Computed values

## bare TiN(100) versus amorphous Si3N4 with 4.3 NH2 and 4.3 NH per nm², initial uptake of RuO4 after the inhibitor HCOOH (100 Pa; a layer with a one-molecule gap in each cell wherever it stays), precursor at 10 Pa
transition-state theory on optB88-vdW//r2SCAN+rVV10 (no better than guessing on published processes) results
remark: r2SCAN+rVV10 missed its lab check on sticking probabilities; first steps on ideal surfaces, not a film's selectivity; one patch of a glass that a learned potential made; the slab has a lower form; this approach missed its lab check on selectivity; uptake on Si3N4 may be too low; uptake on TiN(100) may be too high
lg of the uptake rate on TiN(100) relative to that on Si3N4, at 150 °C: 4.2
lg of the uptake rate on TiN(100) relative to that on Si3N4, at 250 °C: 4.1
lg of the uptake rate on TiN(100) relative to that on Si3N4, at 350 °C: 4.1